Computed values

formula & space group & case & theory & remark & result \\
\hline
delta-FeAl3Si2 & Pbcn, No. 60 & - & DFT-LDA & - & density of states within about 0.4 eV of the Fermi energy 0.257 states/eV per atom \\
Cr3 Hf2 N7 Ti2 & R3m, No. 160 & C_{N} defect (site 6 of 7), C doping level: 4.76% & DFT (r2SCAN) & doubtful & density of states within about 0.4 eV of the Fermi energy 0.269 states/eV per atom; spin polarisation near the Fermi level -28.48 %; net magnetic moment of the simulation cell (spin only) 19.8 Bohr magnetons; maximum local spin moment 2.358 Bohr magnetons \\
AlB2-type ScB2 & P6/mmm & Na substituting for Sc, 1 in 8 & DFT (r2SCAN) & - & density of states within about 0.4 eV of the Fermi energy 0.223 states/eV per atom \\
Al4 Co3 Cu1 (1 1 0) surface & P4/mmm, No. 123 & 6.0 Å thick film & BEEF-vdW & - & electron work function 4.9 eV \\
TeSe2 & R-3m & sheet, 1 layer & optPBE-vdW & - & EA 5.3 eV \\
Nb2 V3 W3 & Cmmm, No. 65 & - & DFT (PBEsol) & - & density of states within about 0.4 eV of the Fermi energy 1.054 states/eV per atom; Hill-averaged shear modulus GH 57.99 GPa; Hill Young's modulus EH 160.7 GPa; max. Γ phonon freq. (computed cell) 297.8 cm^-1; enthalpy of mixing ΔH_mix from the Cmmm end members V5W3 and Nb5W3 39.19 meV atom⁻¹; ν_VRH 0.386 \\
L12 Pt3Ag & Pm-3m & - & DFT (r2SCAN) & - & density of states within about 0.4 eV of the Fermi energy 0.801 states/eV per atom \\
O3 Sn2 Zn1 & Pmmn, No. 59 & free-standing 2D crystal, layer count 1 & SOGGA & - & EA 2.5 eV \\